Simulation summary

PBE+D3(BJ) predicts that VGaAs₂I₂ (#8) has a mean distance between the Ga site and its first-shell neighbors of 2.476 Å.